Computed values

rhombohedral Bi2Se3 (space group R-3m), sheet, 3 layers by LDA → conduction band minimum below the vacuum level 5.45 eV
rhombohedral Sb2Te3 (space group R-3m, #166), two-dimensional crystal, number of layers: 2 by r²SCAN+D3(BJ) → conduction band minimum below the vacuum level 4.17 eV